We ran r2SCAN on the (0001) surface of N2Y3 (R-3m) and found that its E_surf is 1.0 J/m^2.